First-principles data

O-deficient site (V_O) with added S close to the a-HfO₂/a-In₂O₃ interface, in the amorphous HfO₂, 5.4 Å away from interface 1 by DFT-HSE06 (remark: one site in one model; one charge is only metastable; the defect moves or rebonds away from this site; includes a wider rearrangement of the stack; an unsure charge correction; its depth differs with its charge; this method missed its lab check) → E(+6/0) − EV, with EV of amorphous In₂O₃ 2.19 eV, E(+4/+3) − EV, with EV of amorphous In₂O₃ 2.95 eV